Mn2Ru4GaGe (space group R-3m) | r2SCAN | Bader partial charge averaged over Mn sites: 0.77 e | Bader partial charge averaged over Ru sites: -0.55 e | Bader partial charge averaged over Ga sites: 0.43 e | Bader partial charge averaged over Ge sites: 0.23 e
aluminum oxide (space group P2/c) | r2SCAN | Bader partial charge averaged over Al sites: 2.58 e | Bader partial charge averaged over O sites: -1.72 e
Ba2ScAlTe5 (space group Cmc2_1) | r2SCAN+rVV10 | Bader partial charge averaged over Ba sites: 1.41 e | Bader partial charge averaged over Sc sites: 1.71 e | Bader partial charge averaged over Al sites: 1.97 e | Bader partial charge averaged over Te sites: -1.30 e
Y4Mo2Al3C3 (space group C2/c) | r2SCAN | Bader partial charge averaged over Y sites: 1.62 e | Bader partial charge averaged over Mo sites: 0.61 e | Bader partial charge averaged over Al sites: -0.74 e | Bader partial charge averaged over C sites: -1.82 e
MgNiRh2B (space group P4/mmm) | r2SCAN | Bader partial charge averaged over Mg sites: 1.62 e | Bader partial charge averaged over Ni sites: -0.09 e | Bader partial charge averaged over Rh sites: -0.70 e | Bader partial charge averaged over B sites: -0.13 e
C10H4N2S6 (space group P-1) | r2SCAN+rVV10 | Bader partial charge averaged over C sites: 0.06 e | Bader partial charge averaged over H sites: 0.09 e | Bader partial charge averaged over N sites: -1.22 e | Bader partial charge averaged over S sites: 0.25 e
CrCo2 (space group Cmcm) | r2SCAN | Bader partial charge averaged over Cr sites: 0.64 e | Bader partial charge averaged over Co sites: -0.32 e
C24H32N2NiO10 (space group P-1) | r2SCAN+rVV10 | Bader partial charge averaged over N sites: -1.29 e | Bader partial charge averaged over H sites: 0.24 e | Bader partial charge averaged over Ni sites: 1.33 e | Bader partial charge averaged over C sites: 0.26 e | Bader partial charge averaged over O sites: -1.25 e
FrAuCl4 (space group C2/c) | r2SCAN+rVV10 | Bader partial charge averaged over Fr sites: 0.89 e | Bader partial charge averaged over Au sites: 0.83 e | Bader partial charge averaged over Cl sites: -0.43 e
SmPdZn (space group P-62m) | r2SCAN | Bader partial charge averaged over Sm sites: 1.49 e | Bader partial charge averaged over Pd sites: -1.30 e | Bader partial charge averaged over Zn sites: -0.19 e
Cu3Al14S24 (space group Cm) | r2SCAN | Bader partial charge averaged over Cu sites: 0.63 e | Bader partial charge averaged over Al sites: 2.37 e | Bader partial charge averaged over S sites: -1.46 e
Tb2Nb3Ge4 (space group Pnma) | r2SCAN | Bader partial charge averaged over Tb sites: 1.44 e | Bader partial charge averaged over Nb sites: 0.77 e | Bader partial charge averaged over Ge sites: -1.30 e
La5CdSi2 (space group I4/mcm) | r2SCAN | Bader partial charge averaged over La sites: 1.04 e | Bader partial charge averaged over Cd sites: -1.89 e | Bader partial charge averaged over Si sites: -1.66 e
Ti6Sn2N (space group P-3m1) | r2SCAN | Bader partial charge averaged over Ti sites: 0.88 e | Bader partial charge averaged over Sn sites: -1.66 e | Bader partial charge averaged over N sites: -1.93 e
Rh14IrPt (space group Amm2) | r2SCAN | Bader partial charge averaged over Rh sites: 0.03 e | Bader partial charge averaged over Ir sites: -0.12 e | Bader partial charge averaged over Pt sites: -0.29 e
NbV3Ga2C2 (space group P3m1) | r2SCAN | Bader partial charge averaged over Nb sites: 1.17 e | Bader partial charge averaged over V sites: 1.24 e | Bader partial charge averaged over Ga sites: -0.64 e | Bader partial charge averaged over C sites: -1.80 e
Ca4Au3Sn (space group R-3m) | r2SCAN | Bader partial charge averaged over Ca sites: 1.38 e | Bader partial charge averaged over Au sites: -1.36 e | Bader partial charge averaged over Sn sites: -1.44 e
C15H14InNOS (space group P-1) | r2SCAN+rVV10 | Bader partial charge averaged over N sites: -1.34 e | Bader partial charge averaged over H sites: 0.03 e | Bader partial charge averaged over In sites: 1.51 e | Bader partial charge averaged over C sites: 0.03 e | Bader partial charge averaged over O sites: -1.28 e | Bader partial charge averaged over S sites: 0.25 e
Ra3MgTaNbO9 (space group P3m1) | r2SCAN | Bader partial charge averaged over Ra sites: 1.62 e | Bader partial charge averaged over Mg sites: 1.77 e | Bader partial charge averaged over Ta sites: 2.94 e | Bader partial charge averaged over Nb sites: 2.79 e | Bader partial charge averaged over O sites: -1.37 e
MgWPt6 (space group Fm-3m) | r2SCAN | Bader partial charge averaged over Mg sites: 1.67 e | Bader partial charge averaged over W sites: 1.33 e | Bader partial charge averaged over Pt sites: -0.50 e
NbRh5Ge (space group P4/mmm) | r2SCAN | Bader partial charge averaged over Nb sites: 1.53 e | Bader partial charge averaged over Rh sites: -0.38 e | Bader partial charge averaged over Ge sites: 0.37 e
Sr2MgRh4Ge3 (space group P-4m2) | r2SCAN | Bader partial charge averaged over Sr sites: 1.38 e | Bader partial charge averaged over Mg sites: 1.52 e | Bader partial charge averaged over Rh sites: -1.00 e | Bader partial charge averaged over Ge sites: -0.10 e
Sc3TiCu4 (space group P4/mmm) | r2SCAN | Bader partial charge averaged over Sc sites: 1.49 e | Bader partial charge averaged over Ti sites: 1.20 e | Bader partial charge averaged over Cu sites: -1.42 e
KC3O3 (space group Fddd) | r2SCAN | Bader partial charge averaged over K sites: 0.89 e | Bader partial charge averaged over C sites: 0.90 e | Bader partial charge averaged over O sites: -1.20 e